Simulation summary

A nickel dopant on a silver site (Ni_Ag) in orthorhombic AgMnSe4Sn (Imma, no. 74) (substituted fraction x = 1/4) was studied in r2SCAN, where its density of states within about 0.4 eV of the Fermi energy equals 0.349 states/eV per atom, its spin polarization ratio near the Fermi energy equals 40.52 %, its total spin magnetic moment of the cell equals 17.58 Bohr magnetons and its maximum spin magnetic moment on a single atom equals 4.178 Bohr magnetons.

A (110) slab of cubic CuGaRhTa (F-43m, no. 216) (4.3 Å slab) was studied in PBEsol, where its vacuum work function equals 4.5 eV.

Within HSE06, a neutral titanium antisite on the manganese site (Ti_Mn) in monoclinic MnO4Ti (P21/c, no. 14) (36 atoms per supercell) is found to have a calculated max. energy gap near EF of 2.162 eV, a calculated energy of the lowest unoccupied state relative to the highest occupied state of 2.162 eV, a total spin magnetic moment of the cell of 3 Bohr magnetons and a maximum spin magnetic moment on a single atom of 2.703 Bohr magnetons.

A titanium dopant on a vanadium site (Ti_V) in orthorhombic MoNbS8V2 (Imm2, no. 44) (substituted fraction x = 1/4) was studied in rVV10, where its length of lattice vector a equals 3.284 Å, its b-axis length equals 24.19 Å, its cell length c equals 5.691 Å, its mean distance between the dopant and its 6 nearest neighbours equals 2.443 Å and its atomic volume change ΔΩ/Ω0 equals 1.133 %.

Neutral lithium at an interstitial site (Li_i) in tetragonal Ba2BiNSr (P4/mmm, no. 123) (vs. pure elements, 30 atoms/cell) was studied in BEEF-vdW (remark: doubtful: it includes the strain energy of another functional's geometry), where its formation energy E_f equals 1.0 eV.

A boron dopant on a carbon site (B_C) in hexagonal C2SeSnV4 (P-6m2, no. 187) (substituted fraction x = 1/8) was studied in PBEsol, where its ΔE_sub equals 0.3 eV.

Within HISS+SOC, the (100) surface of BiSb3Se6 (P21/m) (11.4 Å film) is found to have a calculated smallest valence-to-conduction band gap at the same k-point of 1.197 eV.

A (001) slab of monoclinic PRuS (P21/c, no. 14) (8.1 Å slab) was studied in PET-OMAD-S (machine-learned potential), where its surface energy γ equals 1.0 J/m².

An antimony dopant on a tin site (Sb_Sn) (site 2 of 3) in orthorhombic La2MgSn8 (Cmmm, no. 65) (substituted fraction x = 1/24) was studied in HSE06, where its ΔE_sub equals -0.1 eV.

A (110) slab of tetragonal Nb5VW4 (P4/mmm, no. 123) (9.0 Å slab) was studied in HSE06, where its density of states within about 0.2 eV of the Fermi energy equals 0.693 states/eV per atom.

Within r2SCAN, monoclinic cadmium metagermanate (C2/c, no. 15) is found to have a shortest interatomic distance d_min of 1.716 Å.

Within r2SCAN, antiperovskite Ca3GeN is found to have a density of states within about 0.4 eV of the Fermi energy of 0.639 states/eV per atom.

Within r2SCAN, a neutral zinc-site vacancy (V_Zn) (site 3 of 5) in monoclinic Cd2MgO8Zn5 (Pm, no. 6) (32 atoms per supercell) is found to have a total spin magnetic moment of the cell of 2 Bohr magnetons and a maximum spin magnetic moment on a single atom of 0.512 Bohr magnetons.

A (100) slab of tetragonal Ag2LaPd5 (I4/mmm, no. 139) (4.2 Å slab) was studied in AM05 (remark: doubtful: it includes the strain energy of another functional's geometry), where its surface energy γ equals 1.4 J/m².

A (11-20) slab of rhombohedral BaIrNiZn (R3m, no. 160) (6.4 Å slab) was studied in r2SCAN, where its calculated electronic band gap equals 0.0 eV.

W2Mo3S4Se6 (Cm) was studied in rev-vdW-DF2 (remark: doubtful: it includes the strain energy of another functional's geometry), where its formation energy equals -0.8 eV/atom.